Calculations on Li7TaO6 in #146 with r²SCAN yield a stiffness matrix element C11 of 173 GPa, a stiffness matrix element C12 of 62.8 GPa, a stiffness matrix element C13 of 66.7 GPa, a stiffness matrix element C33 of 194 GPa, a stiffness matrix element C44 of 82.0 GPa and a stiffness matrix element C14 of 9.5 GPa.